Simulation summary

crystal; space group; system; functional; remark; result
tetragonal RbCsH2I4; I422; -; vdW-DF3-opt2; -; volume 38.5 Å³/atom
Mn6InGaC2; Fm-3m; -; HSE06; -; "density of states within about 0.4 eV of the Fermi level 0.179 states/eV per atom; spin polarisation near the Fermi level 22.14 %; largest spin moment on one atom 3.882 μB; energy of mixing from Mn3InC and Mn3GaC in the Pm-3m structure 1.411 meV/atom"
2H delafossite copper aluminum oxide; -; -1.2% biaxial strain parallel to (11-20); PBEsol; -; theoretical band gap 2.10 eV
monoclinic sodium digermanate (Na2Ge2O5); C2/m; -; r2SCAN; without LO-TO splitting; highest zone-center phonon 885 cm-1